Calculated properties

Crystal & Space group & System & Theory & Result \\
\hline
Na$_{2}$MgHgF$_{6}$ & R3 & uniaxially strained by +0.5% along [1$\bar{1}$00] & r²SCAN & static dielectric constant κ 6 \\
Mn2C & Pnnm & - & r²SCAN+rVV10 & average volume per atom 10 A^3/atom \\